DFT results

PET-OMat-S (machine-learned potential) predicts that tetragonal FeNiCsAs₂ (No. 119) has a lowest q = 0 optical phonon frequency ν_opt (minus sign if imaginary) of 61.60 cm^-1.
SevenNet-0 (machine-learned potential) predicts that trigonal Ti₃Zr₂HfN₆ (No. 156) ((112̄0)-plane biaxial strain: +0.5%) has a strain energy per atom of 0.662 meV per atom and a mean in-plane stress (negative in compression) of 1.949 GPa.